crystal; case; functional; remark; hafnium 4f7/2 core-electron binding energy shift (ΔCEBE) from the same level in the substrate [eV]
non-crystalline HfO₂ carrying 6.7 fluorine atoms per nm² of surface; "surface Hf atom (bonded to 5 O and F, and to F of the adsorbate; 3.2 Å below the adsorbate-free surface's top heavy atom; one of 2 alike) beside reacted XeF2 (split into Xe (with no bond to the surface) and 2 × F (on Hf)), adsorbed at a surface density of 0.84 × 10¹⁴ per cm²"; HSE06 ΔSCF on r2SCAN+rVV10 geometries; "its lab check passed, but had no case like this; one small patch, and a learned potential made the glass; the surface is metastable, as it has a lower form; other products may be lower; less sure for a transition metal in a compound"; 0.43